Computed values

tellurium dioxide (TeO$_{2}$) in P2$_{1}$2$_{1}$2$_{1}$, (101) surface plane / r2SCAN+D4 / surface energy 0.6 J/m²
BiYTe in P4/nmm, (001) surface plane / r2SCAN+rVV10 / surface energy 0.6 J/m²
Zn$_{6}$Cu$_{5}$Pd in P$\bar{3}$m1, (01$\bar{1}$3) surface plane / DFT-r2SCAN / surface energy 1.4 J/m²
Zn3FeSe4 in Pmm2, (100) surface / DFT-r2SCAN / surface energy 0.4 J/m²
Ba2Sn3O8 in C2/m, (22-1) surface / DFT-r2SCAN / surface energy 0.9 J/m²
Mg2AgB2 in R-3m, (0001) surface / r2SCAN+rVV10 / surface energy 1.2 J/m²
wurtzite aluminum nitride, (10$\bar{1}$0) surface plane / DFT-r2SCAN / surface energy 2.4 J/m²
TlCs$_{2}$Sb$_{3}$As$_{4}$ in P2$_{1}$2$_{1}$2$_{1}$, (011) surface plane / r2SCAN+rVV10 / surface energy 0.2 J/m²